Simulation summary

Compound; Space group; System; Theory; Remark; Result
orthorhombic ordered NiGe0.5Si0.5; Pmc21, orthorhombic; under uniaxial strain of -3.6% in the [100] direction; DFT (r2SCAN); doubtful: it includes the strain energy of another functional's geometry; ΔE vs. the undeformed cell 3.169 meV per atom
tetragonal ordered Ba0.5Ca0.5Hf0.5Ti0.5O3; I-4, tetragonal; (001) in-plane biaxial strain of -1.5%; PW91; doubtful: it includes the strain energy of another functional's geometry; ΔE vs. the undeformed cell 21.46 meV per atom
tetragonal ordered In0.75Ga0.25Se; I422, tetragonal; (110) in-plane biaxial strain of +1.2%; DFT (PBE); -; "ΔE vs. the undeformed cell 1.343 meV per atom; mean biaxial stress (tension positive) 0.625 GPa"
Cs2SnBr2I4; Imm2; -1.6% uniaxial strain along [001]; PET-OMAD-S (machine-learned potential); -; "ΔE vs. the undeformed cell 0.531 meV per atom; uniaxial stress (tension positive) -0.276 GPa"
CaF2-type cobalt disilicide; -; (110) in-plane biaxial strain of -2.25%; PET-MAD-S 1.6 (machine-learned potential); -; "ΔE vs. the undeformed cell 12.89 meV per atom; mean biaxial stress (tension positive) -7.881 GPa"
hexagonal TiMoN2; P-6, hexagonal; (0001) in-plane biaxial strain of +1.5%; PET-OMat-S (machine-learned potential); -; "ΔE vs. the undeformed cell 8.134 meV per atom; mean biaxial stress (tension positive) 8.051 GPa"
CsCl-type TiFe; -; (001) in-plane biaxial strain of +1.2%; PET-OMat-S (machine-learned potential); -; "ΔE vs. the undeformed cell 4.386 meV per atom; mean biaxial stress (tension positive) 4.495 GPa"
Pb2Zn3P2O2; I4/mmm; -1.2% uniaxial strain along [100]; PBE+D3(BJ); -; "ΔE vs. the undeformed cell 0.897 meV per atom; uniaxial stress (tension positive) -1.451 GPa"
gamma-TiCu; P4/nmm, tetragonal; under uniaxial strain of -1% in the [001] direction; PET-OMAD-S (machine-learned potential); -; "ΔE vs. the undeformed cell 0.587 meV per atom; uniaxial stress (tension positive) -1.392 GPa"
hexagonal CuIn2GeO6; P-6m2, hexagonal; (11-20) in-plane biaxial strain of -3%; DFT (LDA); doubtful; ΔE vs. the undeformed cell 6.209 meV per atom
tetragonal ordered PbZr0.5Hf0.5O3; P4mm, tetragonal; +1% (001) biaxial strain, out-of-plane dimension fixed; MACE-MPA-0 (machine-learned potential); -; "ΔE vs. the undeformed cell 3.052 meV per atom; mean biaxial stress (tension positive) 3.169 GPa"
tetragonal ordered PbSnTe0.5S0.5Se; P4/mmm, tetragonal; (100) in-plane biaxial strain of -0.75%; r2SCAN+rVV10; -; "ΔE vs. the undeformed cell 1.023 meV per atom; mean biaxial stress (tension positive) -0.772 GPa"